{"formula": "hexagonal Ta3SbS6", "sg": "P6_322", "xc": "r2SCAN", "theoretical band gap [eV]": 0.00}
{"formula": "tetragonal Tl2ZnCdLa2Sr2", "sg": "P-4m2", "xc": "r2SCAN", "net magnetic moment [μB per atom]": 0.00}
{"formula": "tetragonal Zn3Ca2Ba2As3F5", "sg": "P4/nmm", "case": "wavelength: 193", "xc": "HSE06 with independent particles", "absorption coefficient at 193 nm on HSE06's bands [per μm]": 135.37, "electronic permittivity by independent particles on HSE06's bands": 6.23}
{"formula": "monoclinic Au3InO6 (gold indium oxide)", "sg": "C2/m", "case": "temperature: 900, bands: hse06, doping: 19", "xc": "Boltzmann transport at a constant relaxation time (r2SCAN's bands fitted to HSE06's, with spin-orbit coupling)", "Seebeck coefficient with 10¹⁹ holes per cm³ at 900 K from the bands alone [μV/K]": 625, "conductivity mass with 10¹⁹ holes per cm³ at 900 K [mₑ]": 3.16, "complexity factor with 10¹⁹ holes per cm³ at 900 K": 1.6, "peak power factor with holes at 900 K for 10 fs [μW/(cm K²)]": 47.6, "peak power factor with holes at 900 K for 10 fs along the best axis [μW/(cm K²)]": 102.5, "ratio of the best axis's peak power factor with holes at 900 K to the worst axis's at that doping": 9.7}
{"formula": "HoTaC2", "sg": "R-3m", "xc": "r2SCAN", "volume [Å³ per atom]": 13.0}
{"formula": "trigonal GaZnCu2Si2P3S3", "sg": "P3_1", "xc": "r2SCAN+rVV10", "volume [Å³ per atom]": 18.2}
{"formula": "Hf2Ni2GaSb", "sg": "I-42d", "xc": "r2SCAN with the gap of HSE06, with independent particles", "film's extinction coefficient k at 365 nm": 2.74, "film's refractive index n at 365 nm": 4.07}
{"formula": "monoclinic GaPt3Ti3GeSi", "sg": "Cm", "xc": "linear response in r2SCAN", "electron-phonon coupling λ": 0.29}
{"formula": "hexagonal intermetallic SrZn5", "sg": "P6/mmm", "xc": "r2SCAN", "ratio of the second-greatest to the greatest of the three principal plasma energies": 0.84, "share of sunlight that a flat surface absorbs [%]": 32, "transmittance of daylight through a film 10 nm thick [%]": 16, "plasmonic quality −ε1/ε2 at 350 nm": 1.19, "reflectance at 350 nm [%]": 68, "contrast of the reflectance between polarisations at 350 nm [points]": 5}
{"formula": "orthorhombic MnGeO4", "sg": "Pmn2_1", "case": "(010) surface plane", "xc": "r2SCAN", "surface energy [J/m²]": 1.11}
{"formula": "cubic intermetallic MnAg3", "sg": "Pm-3m", "case": "(221) surface plane", "xc": "r2SCAN", "work function [eV]": 4.19}
{"formula": "InAlO3", "sg": "P63/mmc", "xc": "r2SCAN+rVV10", "volume [Å³ per atom]": 10.8}
{"formula": "TlBi", "sg": "P-6m2", "xc": "r2SCAN+rVV10", "net magnetic moment [μB per atom]": 0.00}
{"formula": "monoclinic MgLiNaSiS4", "sg": "Pc", "xc": "r2SCAN+rVV10", "density [g/cm³]": 2.04, "energy above competing phases [meV/atom]": 11, "cohesive energy [eV/atom]": 4.03}
{"formula": "Mn2Sb2O7", "sg": "P3121", "xc": "r2SCAN+U", "density [g/cm³]": 5.89, "energy above competing phases [meV/atom]": 21}
{"formula": "rhombohedral Sn2SbTe2", "sg": "R3m", "case": "temperature: 300, bands: hse06, carriers: electrons, doping: 19", "xc": "r2SCAN's bands fitted to HSE06's (with spin-orbit coupling)", "band gap of the bands used, in HSE06 with spin-orbit coupling [eV]": 0.09}